At the PET-OMat-S (machine-learned potential) level, ordered Sn0.25Si0.75 [P-3m1, #164] (P = 4.5 GPa) shows a volume per atom of 22.6 Å3/atom.